Computed values

## Al2RhRu in Pm
r2SCAN results
average DOS within approximately ±0.4 eV of the Fermi level: 0.309 states/eV per atom

## TaY2AsO8 in Cm, -3% (100) biaxial strain, out-of-plane dimension fixed
PET-OMAD-S (machine-learned potential) results
energy relative to the unstrained structure: 32.05 meV/atom
mean in-plane stress σ∥ (positive = tensile): -15.14 GPa

## PtSSe, free-standing 2D crystal
PBEsol results
VBM depth below vacuum: 5.8 eV

## Hf2BiKO6 in Amm2, under 8 GPa pressure
GLLB-SC results
computed electronic band gap: 6.6 eV

## Rb4ZrSe4 in P-43m
PBEsol results
formation energy per atom: -1.2 eV per atom

## RuPtPd4Si6 in I-42m
LDA results
density: 8.003 g/cm^3
mean distance to the closest neighbouring atom: 2.428 angstrom
a-axis length: 5.053 angstrom
unit cell dimension c: 14.47 angstrom
average Pd-site bond length (8 nearest neighbors): 2.547 angstrom

## ScBiO4 in I-4
r2SCAN results
atomic volume: 27 Å³/atom

## Al2PAs in P3m1, uniaxially strained by -3% along [0001]
PBE results
atomic volume: 22 Å³/atom

## MoWS4 in R3m, biaxially strained by -1.2% in the (0001) plane
PBE+D3(BJ) results
atomic volume: 17 Å³/atom

## NiPt3GeSi3 in Pm
WC results
computed electronic band gap: 0.0 eV

## ReMo2S5Se, free-standing 2D crystal, uniaxial strain εxx = -2%, x ∥ shortest lattice vector
WC results
average DOS within approximately ±0.2 eV of the Fermi level: 0.515 states/eV per atom

## GaIn5S6, free-standing 2D crystal
HSE06@PBE results
computed electronic band gap: 2.5 eV

## AuMnV6Tb2 in P4mm
PBE results
formation energy per atom: 0.2 eV per atom

## Ni4Fe3 in C2/m, biaxially strained by -1% in the (100) plane
EAM (force field) results
energy relative to the unstrained structure: 2.744 meV/atom
mean in-plane stress σ∥ (positive = tensile): -4.257 GPa

## MoWSSe3 in Cm
GFN1-xTB (tight binding) results
remark: doubtful
CBM effective mass: 0.79 m0

## cubic perovskite AlBiO3 in Pm-3m
PBE results
remark: doubtful: it includes the strain energy of another functional's geometry
energy difference ΔE with respect to the R3c phase: 68.24 meV/atom

## Li3AgC2O6 in C2/m, at 12 GPa
r2SCAN results
computed electronic band gap: 2.9 eV

## Cd4S3Se in Pmm2, biaxially strained by +0.8% in the (001) plane
revPBE results
computed electronic band gap: 0.9 eV

## ZrMoS4 in Cmmm
PBE results
atomic volume: 21 Å³/atom

## Pb3SnSeTe3 in P4/mmm
PBEsol results
remark: without LO-TO splitting
ω_max(Γ): 118 cm⁻¹

## Al2InYO6 in Cm
MACE-MPA-0+D3(BJ) (machine-learned potential) results
Voigt–Reuss–Hill shear modulus: 60.29 GPa
VRH Young's modulus: 157.8 GPa
Poisson's ratio from the Hill-averaged bulk and shear moduli: 0.308
longitudinal wave speed cL in a polycrystal: 6.802 km/s
aggregate shear-wave velocity VS: 3.582 km/s
ΘD (elastic): 513.8 K

## thortveitite-type Y2Si2O7, -3% (100) biaxial strain, out-of-plane dimension fixed
r2SCAN results
mean distance to the closest neighbouring atom: 1.717 angstrom
shortest O nearest-neighbour distance: 1.600 angstrom
longest O bond length in the first coordination shell: 1.632 angstrom

## NbNaS2 in P6_3/mmc, using the NaNbSe2 cell parameters
HSE06@PBE results
computed electronic band gap: 0.7 eV

## RuPI in P-6m2
rev-vdW-DF2 results
formation energy per atom: 0.2 eV per atom